{"compound": "AgIn3La2", "space_group": "P3m1", "system": "at 4.5 GPa", "method": "HSE", "remark": "without LO-TO splitting", "ω_max(Γ) [cm-1]": 173}
{"compound": "LaAu2B2C", "space_group": "I4/mmm", "method": "vdW-DF", "remark": "doubtful: it includes the strain energy of another functional's geometry", "E_form [eV/atom]": -0.2}